First-principles data

| Crystal | Space group | Theory | Remark | Result |
|---|---|---|---|---|
| rhombohedral Ge5Mn12 | No. 155 | r²SCAN | the magnetic order is undecided | highest magnetic moment on any atom 3.72 Bohr magnetons; μ_0M_s 0.65 T; absolute DOS spin polarization at EF 19 %; energy of the lowest non-ferromagnetic order relative to the ferromagnetic state -80 meV per magnetic atom |
| triclinic calcium pyrovanadate | No. 2 | Boltzmann equation in r2SCAN | - | Wigner coherence term as a fraction of the total lattice thermal conductivity at 300 K (r2SCAN, Boltzmann transport) 23.17 %; κL,max/κL,min at 300 K (r2SCAN, BTE) 1.58; lowest directional κL at 300 K (r2SCAN) 2.01 W/mK; average phonon linewidth-to-frequency ratio at 300 K from the Boltzmann transport equation with r2SCAN 3.34 %; BTE-calculated mean phonon thermal conductivity κph at 300 K using the r²SCAN functional 2.46 W/mK |
| trigonal Cd2Na7(11-22) surface | No. 164 | r2SCAN+rVV10 | perhaps lowered by a distortion | surface formation energy 0.35 J/m² |
| monoclinic ordered Zr0.5Ti0.5Te2 | No. 10 | rev-vdW-DF2 | - | E_form -0.79 eV per atom |